First-principles data

- hydroxylated (-111) surface of monoclinic HfO₂ with 2.3 terminal and 2.3 bridging OH groups per nm², C atom (bonded to 3 H and N; one of 3 alike) of intact adsorbed Hf(NEtMe)4, at a coverage of 0.76/nm²: HSE06 ΔSCF on r2SCAN+rVV10 geometries (remark: not checked against measurements) carbon 1s core-level shift (CLS) from the C site with 3 H and one N as nearest neighbours in an isolated Hf(NEtMe)4 molecule -0.52 eV
- surface of dried amorphous SiO₂, with exposed Si atoms under strain and 1.4 free OH per square nanometre, C atom (bonded to 3 H and N; one of 6 alike) of intact adsorbed HfCp(NMe2)3, at a coverage of 0.69/nm²: PBEsol ΔSCF on r2SCAN+rVV10 geometries (remark: not checked against measurements; one small patch, and a learned potential made the glass; the surface is metastable, as it has a lower form; partly dissociated, with a bond stretched by over 18%) shift in C 1s core-electron binding energy (CEBE) from C coordinated to 3 H and one N in an isolated HfCp(NMe2)3 molecule 0.79 eV
- Cl/Si(100)-(2×1) (1 ML, one Cl per dimer atom), C atom (in C2HF3O2; bonded to 3 F and C) of reacted CF3COOH (inserted into a surface Si-Si bond), at a coverage of 0.85/nm²: PBEsol ΔSCF on r2SCAN+rVV10 geometries (remark: not checked against measurements; other products may be lower; less sure, as electrons probably drifted into a level that the hole pulls down) C 1s BE shift (reference: C attached to C and 3 F in CF₃COOH vapor) -1.76 eV
- pristine Ru(0001), C atom (in C2H5N; bonded to 2 H and N, and to Ru of the surface) of the adsorbed product of the step NMe2* → MeN=CH2* + H* (earlier: NMe2 is adsorbed alone), at a coverage of 0.99/nm²: RPBE ΔSCF on r2SCAN+rVV10 geometries (remark: not checked against measurements; the product may have lower forms) core-level C 1s binding-energy shift (relative to C bonded to 3 H and N in gaseous HNMe2, after adding the adsorbate-free surface's work function) -2.61 eV
- bare Cu(111), C atom (bonded to 3 H and C) of intact adsorbed MeCHO, coverage 1.14 per nm²: RPBE ΔSCF on r2SCAN+rVV10 geometries (remark: not checked against measurements; the hole is probably overscreened in this small cell; a charge-transfer final state, so the main line may lie higher) core-level C 1s binding-energy shift (relative to C bonded to 3 H and C in gaseous MeCHO, after adding the adsorbate-free surface's work function) -0.78 eV
- hydroxylated α-Al₂O₃(0001) slab carrying 15.3 bridging OH groups per square nanometer of surface, C atom (in C3H9Al, which has no bond to the surface; bonded to 3 H and Al; one of 3 alike) of the adsorbed product of the step O-SiMe3* + Al2Me6 → O-Al2Me5* + SiMe4 (earlier: SiMe3(NMe2) binds at O-H and loses NMe2 as HNMe2), at a coverage of 0.73/nm²: r2SCAN ΔSCF on r2SCAN+rVV10 geometries (remark: not checked against measurements; the product may have lower forms) core-level C 1s binding-energy shift (relative to C bonded to 3 H and Al in gaseous Al2Me6) -1.69 eV, initial-state part of the C 1s shift (relative to C bonded to 3 H and Al in gaseous Al2Me6) -0.81 eV, final-state (screening) part of the C 1s shift (relative to C bonded to 3 H and Al in gaseous Al2Me6) -0.88 eV
- pristine Mo(110), C atom (bonded to 3 H and C) of intact adsorbed BuOH, at a coverage of 0.89/nm²: PBEsol ΔSCF on r2SCAN+rVV10 geometries (remark: not checked against measurements; the hole is probably overscreened in this small cell) core-level C 1s binding-energy shift (relative to C bonded to 3 H and C in gaseous BuOH, after adding the adsorbate-free surface's work function) -0.94 eV
- amorphous Si₃N₄ (NH₂: 4.3 nm⁻², NH: 4.3 nm⁻²), C atom (in C3H9Si; bonded to 3 H and Si; one of 3 alike) of the adsorbed product of the step N-H* + SiMe3(NMe2) → N-SiMe3* + HNMe2, at a coverage of 0.86/nm²: r2SCAN ΔSCF on r2SCAN+rVV10 geometries (remark: not checked against measurements; one small patch, and a learned potential made the glass; the surface is metastable, as it has a lower form; the product may have lower forms) C 1s core-electron binding energy (CEBE) relative to that of C with 3 H and one Si as bonded neighbours in the free Me3SiNMe2 molecule -1.35 eV, C 1s XPS binding energy shift due to initial-state effects, relative to C attached to 3 H and Si in N-(trimethylsilyl)dimethylamine (TMSDMA) vapor -0.43 eV, final-state component of the C 1s CLS vs C bonded to 3 H and Si in Me3SiNMe2(g) -0.92 eV